Computed values

r2SCAN+U gives Cu3SiO4 (I-42m) (remark: with a gain too small to trust) a pitch length of the magnetic spiral of 10 angstrom, an angular deviation δθ from collinearity for the nearest twisted spin pair in the magnetic spiral of 21 ° and a twist rate of the spin spiral of 360 ° per nm.